formula  symmetry  case  theory  remark  result
PbTe<sub>2</sub>  I4/mcm  P<sub>Te</sub>, 1 in 16  MACE-MPA-0 (machine-learned potential)  -  substitution energy 0.79 eV
Mg<sub>2</sub>LaSi<sub>2</sub>  P4/mmm  Si<sub>i</sub> (q = 0), 40-atom cell  MS1  -  density of states within about 0.4 eV of the Fermi level 0.312 states/eV per atom
KGaSe<sub>2</sub>  C2/c  -  PBEsol  -  transverse speed of sound in a polycrystal 1.497 km/s; elastic Debye temperature 161.1 K
KHO  P21/c  (010) surface, 5.9 Å film  PBEsol  -  ionization energy 3.82 eV
Ba<sub>2</sub>NiN<sub>2</sub>  I4/mmm  -  N12-SX  -  calculated band gap 1.48 eV
FeIrO<sub>4</sub>  I4<sub>1</sub>md  Mn<sub>Fe</sub>, 1 in 4  vdW-DF-cx  doubtful: it includes the strain energy of another functional's geometry  substitution energy -0.85 eV
PtNiPb<sub>2</sub>O<sub>6</sub>  R3  -  HSE12  not the ground state  density of states within about 0.4 eV of the Fermi level 0.000 states/eV per atom; largest spin moment on one atom 1.776 μB
Pb<sub>4</sub>SnS<sub>5</sub>  C2/m  Cl<sub>S</sub> (next to 5 Pb and 1 Sn), 1 in 15  r2SCAN  doubtful  substitution energy -0.56 eV
Sr3Al2Sn4  C2/m  (010) surface, 6.8 Å film  PBEsol  -  surface energy 0.73 J/m2
w-InN  -  Ag<sub>In</sub>, 1 in 18  optB88-vdW  -  net spin moment of the cell 2.001 μB; largest spin moment on one atom 0.366 μB
TaVRuAl  F-43m  -  r2SCAN  -  formation energy -0.56 eV/atom
TaMnCo2  Fm-3m  (110) surface, 8.3 Å film  r2SCAN  -  mean distance to the nearest neighbour 2.507 Å; distance between the film's outermost nuclei 6.393 Å; shortest distance between two atoms 2.488 Å
Cd<sub>2</sub>Zn<sub>3</sub>Se<sub>2</sub>Te<sub>3</sub>  Cm  -  r2SCAN  -  lattice constant a 14.28 Å; lattice constant b 4.330 Å; lattice constant c 10.58 Å; β of the conventional cell 119.0 °
(10-10) Ni<sub>2</sub>CuIn<sub>2</sub> surface  P-3m1  10.7 Å film  LDA  -  work function 4.57 eV
(11-20) Sc<sub>2</sub>AsSe surface  R-3m  3.8 Å film  HSE06  -  calculated band gap 0.00 eV
AlGa<sub>3</sub>Te<sub>10</sub>  P1  -  r2SCAN+D3(BJ)  -  mean electron effective mass 0.44 m_e
(100) MoP<sub>2</sub> surface  Cmc2<sub>1</sub>  7.8 Å film  MS-PBEl  doubtful: it includes the strain energy of another functional's geometry  surface energy 2.36 J/m2
hexagonal Ga<sub>2</sub>S<sub>3</sub>  -  Sb<sub>S</sub> (site 1 of 3), 1 in 18  r2SCAN  doubtful: the moment doesn't fit the electron count, so bands are partly filled on this k-mesh  net spin moment of the cell 0.875 μB; largest spin moment on one atom 0.241 μB
Sc4AsTe3  I4/mmm  (100) surface, 11.4 Å film  HSE06  doubtful: it includes the strain energy of another functional's geometry  surface energy 0.37 J/m2
MgFeAlO<sub>4</sub>  Imma  Cl<sub>O</sub> (next to 2 Al, 1 Fe and 1 Mg), 1 in 16  PBEsol+U  doubtful: the moment doesn't fit the electron count, so bands are partly filled on this k-mesh  net spin moment of the cell 0.594 μB; largest spin moment on one atom 4.234 μB
Ag<sub>2</sub>BiSbO<sub>2</sub>S<sub>2</sub>  Imma  -  vdW-DF2  doubtful: it includes the strain energy of another functional's geometry  energy of mixing from AgBiOS and AgSbOS in the P4/nmm structure -10.64 meV/atom
SrAg2Te2  C2/c  (110) surface, 9.7 Å film  PBEsol  -  electron affinity 3.48 eV
ScIn<sub>2</sub>AlN<sub>4</sub>  Amm2  Mg<sub>Sc</sub>, 1 in 4  HSE06  -  calculated widest gap near the Fermi level 1.914 eV; calculated gap between filled and empty levels 0.000 eV; net spin moment of the cell 1 μB; largest spin moment on one atom 0.145 μB
(100) MnAuO<sub>3</sub> surface  P2<sub>1</sub>/m  17.8 Å film  LDA+U  not the ground state; doubtful: it includes the strain energy of another functional's geometry  surface energy 1.81 J/m2